Computed values

- orthorhombic ordered Hf$_{0.5}$Zr$_{0.5}$NbO$_{4}$ in #38, -1% equibiaxial strain in (001): PBEsol volume 10.4 Å³/atom
- Hf2TiNiSi8 in Pm: PBEsol volume 14.9 Å³/atom
- trigonal ordered Mg$_{0.25}$Cd$_{0.75}$O in #156, +1% [0001] uniaxial strain, lateral dimensions fixed: PET-OMAD-S (machine-learned potential) energy relative to the unstrained cell 0.721 meV/atom, uniaxial stress, positive in tension 1.516 GPa
- trigonal ordered In$_{0.5}$Ga$_{0.5}$N in #156, +1% equibiaxial strain in (0001): GFN1-xTB (tight binding) lowest optical phonon at the zone centre (negative if imaginary) 78.69 cm⁻¹
- orthorhombic Co$_{5}$PdGe$_{2}$Si in #38, using the Pt$_{5}$PdGe$_{2}$Si cell parameters: PBEsol magnetic moment 0.58 μB/atom
- monoclinic K$_{2}$Na$_{2}$V$_{2}$O$_{5}$ in #14: PBE+U largest spin moment on one atom 1.850 μB
- HfTi3O8 in P2: HSE06 computed smallest direct gap 4.321 eV
- trigonal Al$_{5}$GaSb$_{6}$ in #157: PET-MAD-S 1.6 (machine-learned potential) formation energy -0.25 eV/atom